## Ru at the Σ11 (113)[1-10] symmetric tilt grain boundary in fcc Cu, 1.18 at/nm² of solute
DFT-PBEsol results
remark: the same calculation in r2SCAN missed its lab check; the solute's site lies off the boundary plane
segregation energy at the most favorable segregation site, referenced to the lowest-energy bulk Cu site (negative means segregation is favorable): -0.01 eV